DFT results

DFT (PBE) run on TaNbC2 (Pmm2, no. 25) finished: formation energy = -0.22 eV/atom
DFT (PBE) run on K2As2SnS6 (P-3, no. 147) finished: formation energy = -0.61 eV/atom
DFT (PBE) run on Sn3Sb5 (P4mm, no. 99) finished: formation energy = 0.02 eV/atom
PBE+D3 run on CuCd4As3 (P-6m2) (remark: doubtful: it includes the strain energy of another functional's geometry) finished: formation energy = 0.10 eV/atom
PET-OMat-S (machine-learned potential) run on Nb4AlC3 (P63/mmc) finished: formation energy = -0.55 eV/atom
DFT (PBE) run on Sr2ZnTeO6 (C2/m, no. 12) (remark: doubtful: it includes the strain energy of another functional's geometry) finished: formation energy = -1.99 eV/atom
DFT (PBE) run on In5Al2Sb7 (R3m, no. 160) finished: formation energy = -0.12 eV/atom
PBE+U run on Mn2TeO4 (P2_1/c, no. 14) finished: formation energy = -1.76 eV/atom
DFT (PBE) run on Zn5Se2Te3 (C2/m) finished: formation energy = -0.25 eV/atom
r2SCAN meta-GGA run on Li2AgP (P6_3/mmc, no. 194) finished: formation energy = -0.57 eV/atom
SevenNet-0 (machine-learned potential) run on CsKNO8I (I-4m2, no. 119) finished: formation energy = -0.54 eV/atom
DFT (PBEsol) run on ZrTaSi2 (Pmm2, no. 25) (remark: doubtful: it includes the strain energy of another functional's geometry) finished: formation energy = -0.43 eV/atom
PET-OMAD-S (machine-learned potential) run on MoC2 (P6_222, no. 180) finished: formation energy = 1.12 eV/atom
PBE+D3(BJ) run on TiSn2Se6 (P-3m1) finished: formation energy = -0.59 eV/atom
DFT (PBE) run on HfTa2NbC4 (I4/mmm, no. 139) (remark: doubtful: it includes the strain energy of another functional's geometry) finished: formation energy = -0.74 eV/atom
PET-OMAD-S (machine-learned potential) run on BN (Fm-3m, no. 225) (remark: doubtful: it includes the strain energy of another functional's geometry) finished: formation energy = 0.30 eV/atom; vs expt.: BN (hexagonal, P63/mmc): formation enthalpy = -60.2 kcal/mol (298 K, fluorine combustion calorimetry)